Computed values

According to r2SCAN, an interstitial C atom close to the interface between SiO2 and 4H-SiC(11-20) (in SiO2 (amorphous), d = 4.6 Å from interface 2, bonded neighbours 1 O + 1 Si and 1 O + 2 Si in charge states +2 and -2, respectively) (remark: one site in one model; includes a wider rearrangement of the stack; its rebonding leaves an atom further out short of a bond; not converged with the cell's size; the same calculation in HSE06 missed its lab check) has a transition level above valence band of 4H-SiC (+2/0) of 0.61 eV.

According to r2SCAN, a Si dangling bond (backed by three C) with added SH near the interface of Al2O3 on 4H-SiC(0001) (0.9 Å into the 4H-SiC from interface 1, the Si face, (0001), of 4H-SiC against Al2O3) (remark: one site in one model; a metastable level in HSE06; a lower structure may be missing; the passivant also bonds to other atoms; the passivant doesn't stay bonded at the defect; the defect moves or rebonds away from this site; its depth differs with its charge; the same calculation in HSE06 missed its lab check) has a transition level above valence band of 4H-SiC (+2/+1) of 0.12 eV.